Within DFT (r2SCAN), an O atom (bonded to 3 In and 1 Ga; 3.67 Å from the defect) at interstitial H (charge -1; as H on metal; nearest metals In at 1.9 Å, In at 2.3 Å, In at 2.7 Å, In at 3.2 Å and Ga at 3.4 Å) in amorphous In-Ga oxide (In:Ga = 1:1) (remark: not checked against measurements; a learned potential made the glass; usually not the lowest form at this charge; without the cell's charged background, about 0.2 eV higher per unit of positive charge; with the core hole its sign may differ) is found to have an initial-state O 1s core-level binding energy shift relative to the O average in the defect-free film of -0.02 eV and an initial-state oxygen 1s core-electron binding energy minus that of the same atom without the defect of -0.06 eV.